When Ba2MgO3 (Immm) is calculated with hybrid DFT (HSE06), the theoretical smallest direct band-gap energy Eg,dir is 3.06 eV.

When orthorhombic Pd₂Pt₄Au₃ (Immm) is calculated with DFT (r2SCAN) (remark: the magnetic order is undecided), the net magnetic moment μ is 0.09 Bohr magnetons per atom.

We ran r2SCANh on Y4Ta12O35Se (P1) (no spin) and found that its ΔEf is -3.22 eV/atom.

We ran r2SCAN+rVV10 on KPt2Te3 (R-3m) and found that its volumetric mass density is 7.67 g/cm3, its E_compound − E_competing phases is -13 meV atom⁻¹ and its E_coh is 4.09 eV/atom.

We ran DFT (r2SCAN) on tetragonal Ba₄Sc₃TcO₁₂ (P4/mmm) and found that its net magnetic moment μ is 0.00 Bohr magnetons per atom.

When monoclinic BaSrYTaO₆ (Pc) is calculated with hybrid DFT (HSE06), the theoretical smallest direct band-gap energy Eg,dir is 5.32 eV.

When Pd6Zn2B (I4/m) is calculated with DFT (r2SCAN), the theoretical band gap Eg is 0.00 eV.

We ran r2SCAN+rVV10, against HSE06's band edges on Cl vacancy in GaSb2SeS3Cl (P21/m) and found that its defect donor level below the conduction band edge is 0.48 eV, its acceptor level above the VBM is 1.59 eV and its depth of the defect's deepest level from the nearer band edge is 0.48 eV.